Simulation summary

Crystal, Space group, Case, Method, Remark, Result
α-cristobalite SiO2(101) with 4.9 single silanols per nm², -, "etch step (*NH)3SiF + HF(g) + HF(g) → (*NH)2SiF2 + *NH2 + HF(g) (HF breaking the Si-N back bond, with a second HF as the proton's relay; NH in place of three of the site's O neighbours), 1.63 nm² cell", HSE06-D3(BJ)//r2SCAN+rVV10, not checked against measurements; a proton is already shared or passed in the adsorbed state, "pre-reaction coadsorption energy of both molecules, negative when bound -1.03 eV"
monoclinic Ga2O3, -, "C on the O site adjacent to an O vacancy defect, charge -1, spin 1/2, on the O site with 3 Ga at a mean 1.91 Å and the O site with 4 Ga at a mean 2.01 Å, about Cs symmetry, nucleus: C with 4 Ga at 1.93 to 1.96 Å, part of the defect, 4.1 Å from the atom with the most spin", HSE, this charge is never the stable one, "¹³C isotropic hyperfine parameter a_iso 33.0 MHz; dipolar part of the ¹³C hyperfine interaction, (A∥ − A_iso)/2 5.02 MHz; integrated spin magnetization in the atom's Voronoi volume 0.052 electrons; net s-electron spin within the atom's projector augmented-wave sphere 0.005 electrons; l = 1 component of the spin population in the atom's PAW sphere 0.028 electrons"
Sb_Hf in free-standing monolayer 1T-HfS2, -, -, rev-vdW-DF2, such values missed their lab check, ε(1+/0) − E_v 0.09 eV; E_c − ε(1+/0) 1.13 eV; (+1/0) charge transition level relative to the vacuum level -6.43 eV; ε(0/1-) − E_v 0.36 eV; E_c − ε(0/1-) 0.86 eV; (0/-1) charge transition level relative to the vacuum level -6.16 eV
oxidation of the Si–Ge bond in the SiGe cluster model SiF3-Ge(SiH3)3 by H2O2 in aqueous solution, -, "extra explicit H2O: 3, etchant: 1 mol/L, reaction type: multistep oxidation", ωB97M-V/SMD//B3LYP-D4, this method missed its lab check; the change with temperature is unreliable; ωB97M-V's barriers for Ge and SiGe are far above those from measured etch rates, Gibbs free energy barrier at 80 °C (largest rise from the reactants or any preceding minimum) 67.6 kJ mol⁻¹; log10 of the pseudo-first-order Eyring rate constant per bond in s⁻¹ at 80 °C and 1 mol/L etchant 2.9
a-In-Ga-O (cation ratio In:Ga = 1:1), -, "O atom (bonded to 2 In and 1 Ga; 3.20 Å from the defect) at an O vacancy (charge 0; the missing O was bonded to 3 In and 1 Ga; nearest metals In at 1.6 Å, In at 2.0 Å, Ga at 2.4 Å, In at 2.4 Å and In at 3.7 Å)", r²SCAN, not checked against measurements; a learned potential made the glass; with the core hole its sign may differ, "O 1s binding energy shift in the initial-state approximation, relative to the O mean in the pristine film 0.20 eV; initial-state contribution to the O 1s binding energy shift, referenced to the same atom with no defect present 0.01 eV"
amorphous oxide with a metal composition of In:Ga:Zn = 4:1:1, -, "In atom (bonded to 4 O; to 5 O without the defect; 2.69 Å from the defect) at an O vacancy holding one H (charge +1; as H on metal; the missing O was bonded to 2 In, 1 Ga and 1 Zn; nearest metals Ga at 1.9 Å, In at 2.3 Å, Zn at 2.5 Å, In at 2.7 Å and In at 3.9 Å)", HSE06 on r2SCAN geometries, "such values missed their lab check, which had only other elements; a learned potential made the glass", ¹¹⁵In NQCC (C_Q) 295 MHz
the reaction N2O* → N2* + O* on Ir(111) precovered with 2.5 Me-amd per nm², -, "1.61 nm² cell, Me-amd: N,N'-dimethylacetamidinate", harmonic transition-state theory on optB88-vdW//rev-vdW-DF2, the same calculation in rev-vdW-DF2 missed its lab check on clean surfaces' barriers, "log10 of the forward rate coefficient in s⁻¹ at 200 °C 13.0; log10 of the forward rate coefficient in s⁻¹ at 300 °C 13.0; log10 of the forward rate coefficient in s⁻¹ at 400 °C 13.1; lg(k_rev/s⁻¹) at 300 °C, site-normalised, unit coverages -3.7; log10 of the unblocked reaction probability per gas-surface encounter at 300 °C (no blocking by the layer) 0.0"
wurtzite AlN, P63mc, "Li on Al's site next to Ti on Al's site, charge 0, spin 1/2, about Cs symmetry, nucleus: N with 4 Al at 1.89 to 1.90 Å, 2.89 Å from the atom with the most spin", HSE, -, a_iso(¹⁴N) 3.60 MHz; axial part b of the ¹⁴N hyperfine interaction (A∥ = a_iso + 2b) 2.51 MHz; ¹⁴N nuclear quadrupole coupling constant 0.20 MHz; EFG asymmetry parameter η 0.28; integrated spin magnetization in the atom's Voronoi volume 0.043 electrons; net s-electron spin within the atom's projector augmented-wave sphere 0.002 electrons
amorphous SiO2 on monolayer MoS2, -, "O vacancy (charge +2; 2.7 Å into the amorphous SiO2 from the interface; nearest its centre are Si at 2.3 Å, O at 2.4 Å and O at 2.6 Å) in a stack", PBEsol on HSE06+D3(BJ) geometries, atoms' shifts narrowly missed their lab check; one small model of the interface; atoms move off their sites; not converged with the cell's size, "defect-induced O 1s BE shift in the initial-state approximation (one atom, 3.2 Å from the defect center) 1.56 eV; defect-induced Si 2p BE shift in the initial-state approximation (one atom, 3.4 Å from the defect center) 1.69 eV; defect-induced O 1s BE shift in the initial-state approximation (one atom, 3.5 Å from the defect center) 1.16 eV; defect-induced O 1s BE shift in the initial-state approximation (one atom, 3.7 Å from the defect center) 1.05 eV; defect-induced Si 2p BE shift in the initial-state approximation (one atom, 3.8 Å from the defect center) 1.20 eV; initial-state Si 2p core-electron binding energy shift (ΔCEBE) induced by the defect on one atom lying 3.9 Å from its centre, the 3rd of 3 classes at that radius from highest to lowest value 1.00 eV"
"monoclinic HfO2, space group P21/c, with Ca on 3.12% and Mo on 3.12% of cation sites", -, "fully relaxed, single Hf30CaMoO64 SQS", r²SCAN, not checked against measurements, shortest axis of the pseudocubic unit cell 5.118 Å; length of the middle pseudocubic axis 5.186 Å; longest pseudocubic lattice parameter 5.296 Å
β-Si3N4(0001) termination carrying 6.0 NH2 + 6.0 NH per nm², -, "C atom (in a molecule with no bond to the surface; bonded to 2 H, N and C; C-N 1.46 Å, C-C 1.53 Å; one of 5 alike) of intact adsorbed Ta(NtBu)(NEt2)3, areal coverage of 0.67 per square nanometer", r2SCAN+rVV10, -, "smallest bonded C–H distance 1.09 Å; C-H bond length (max) 1.10 Å; height along the surface normal, measured from the adsorbate-free slab's topmost heavy atom 7.1 Å"
Ga3≡N• dangling bond near the Al2SiO5/GaN(0001) interface, -, "1.1 Å into the GaN from interface 2, the N face, (000-1), of GaN against Al2SiO5, total charge +1, reaction: among the atoms of N-H + H on an anion, a step that breaks N-H and O-H and forms N-H and O-H", r2SCAN + transition-state theory with a kT/h prefactor, one path at one site in one model; a more direct path may be much lower; not checked against measurements, "log10 k_r (s⁻¹, ZPE-corrected, T = 125 °C) -7.6; log10 k_r (s⁻¹, ZPE-corrected, T = 400 °C) 1.0"
amorphous InGaZnO4 with a surface OH density of 6.9 nm⁻², -, "reaction O-ZnMe* + H2O → O-Zn(OH)* + CH4 (co-reactant's ligand exchange; following O-H* + ZnMe2 → O-ZnMe* + CH4; the grafted Zn is bonded to two O of the surface), periodic cell with a 1.16 nm² cross section", rev-vdW-DF2//r2SCAN+rVV10, not checked against measurements; one patch of a glass that a learned potential made, E_ads before reaction (negative = bound) -0.86 eV; energy of reaction ΔE_r (reactants and products both separated) -0.14 eV; energy of the separated products relative to the separated reactants for the best site identified -0.71 eV; relative energy of the adsorbed product state before desorption (separated reactants = 0) -0.35 eV; desorption energy of the gas-phase product 0.20 eV
"C dangling bond (backed by three C, a C on a Si site of the top layer) with B in place of the C near the interface of SiO2 on the polar faces of 4H-SiC (model 4)", -, "depth 1.1 Å in the 4H-SiC, SiO2 on Si-face (0001), interface 1", HISS, one site in one model; shallow levels aren't counted, equilibrium defect charge for any Fermi-level position in the band gap of 4H-SiC 0.00 e
a-Ga-Zn-O (cation ratio Ga:Zn = 2:1), -, "O atom (bonded to 2 Ga and 1 Zn at 1.85 to 1.98 Å) (the higher in coupling of 2 such), non-defective cell, melt-quench realization 3", r2SCAN with semicore states, such values missed their lab check; a learned potential made the glass, ¹⁷O quadrupole coupling C_Q (eQV_zz/h) 5.69 MHz
monoclinic ZrO2, P21/c, "Sr on Zr's site next to Ta on Zr's site, charge 0, spin 1/2, about C1 symmetry, nucleus: Zr with 7 O at 2.03 to 2.47 Å, 2.04 Å from the atom with the most spin", PBEsol on HSE06 geometries, this charge is never the stable one, C_Q(⁹¹Zr) 29.4 MHz; integrated spin magnetization in the atom's Voronoi volume -0.012 electrons